Crystal, Symmetry, Case, Method, Result
ThCr2Si2-type LaPd₂As₂, -, crystal structure from r2SCAN, DFT-HSE06, "ρ₀λ product along a (constant mean free path approximation) 22.1 ×10⁻¹⁶ Ω m²; resistivity–mean free path product for transport along c, constant-λ approximation 15.6 ×10⁻¹⁶ Ω m²; resistivity × mean free path (constant MFP, based on direction-averaged conductivity) 19.4 ×10⁻¹⁶ Ω m²"
Ag3Sb, Pmmn, "r2SCAN structure, axes a < c < b", DFT-HSE06, "ρ₀λ product along a (constant mean free path approximation) 27.4 ×10⁻¹⁶ Ω m²; (ρ₀λ)_b, constant mean free path 37.4 ×10⁻¹⁶ Ω m²; resistivity–mean free path product for transport along c, constant-λ approximation 43.3 ×10⁻¹⁶ Ω m²; resistivity × mean free path (constant MFP, based on direction-averaged conductivity) 34.8 ×10⁻¹⁶ Ω m²"